First-principles data

crystal  symmetry  method  result
InSiSe3  No. 148  HSE06  computed band gap 1.7 eV
Pt6ZrSc  No. 194  r2SCAN, from the Fermi surface  mean intraband plasma frequency 3.60 eV